{"compound": "amorphous InGaZnO4 (cooled at 3 K/ps)", "system": "In atom (with a share of the trapped electrons; neighbours O at 2.11, 2.21, 2.23 and 2.35 Å; nearest metal Zn at 2.58 Å; 2.5 Å from the defect) at interstitial H (charge -1; as a hydroxyl; nearest metals In at 2.5 Å, In at 2.5 Å, In at 2.7 Å, Zn at 2.8 Å and Zn at 2.8 Å)", "method": "r²SCAN", "remark": "a learned potential made the glass; it may ionize in a larger cell; metals trap two of the electrons, and in HSE06 such forms are almost never as stable as charge +1; includes a lasting rearrangement of the glass", "gain ΔN_s in sphere-integrated s-state occupation, referenced to the same atom in the defect-free system": 0.17}